Calculated properties

| Compound | Symmetry | Case | Theory | Remark | Result | measured |
|---|---|---|---|---|---|---|
| Ag5PO4 | Pmn21 | - | r2SCAN | - | magnetization M 0.0 Bohr magnetons per atom | - |
| Fe2Ga2VO8 | Cm | - | r2SCAN+U | - | bulk modulus B0 168 GPa | - |
| CuCl2 | I41/a | - | r2SCAN+U | not an altermagnet | current spin polarization along the optimal direction 0.00 %; maximum altermagnetic spin splitting 0.00 eV; mean altermagnetic band splitting 0.000 eV | - |
| RuO2 | I41/amd | - | r2SCAN | - | ΔEf -1.0 eV atom⁻¹ | RuO2 (P42/mnm): formation enthalpy = -72.8 kcal/mol (298 K) |
| Nb2Si | I4/mcm | - | r2SCAN | - | density 7.27 g cm⁻³; cohesive energy 6.48 eV atom⁻¹; density of states at the Fermi level 0.596 per eV per atom | - |
| Ti2FeNi | Fm-3m | ISPIN = 1 | r2SCAN | - | density 6.71 g cm⁻³; cohesive energy 4.91 eV atom⁻¹; density of states at the Fermi level 1.05 per eV per atom | - |
| Sr3LaWN5 | Cmcm | - | r2SCAN | - | magnetization M 0.0 Bohr magnetons per atom | - |
| CsMnF4 | P4/n | - | r2SCAN+U | - | G-modulus 20 GPa; Young's modulus (Y) 51 GPa | - |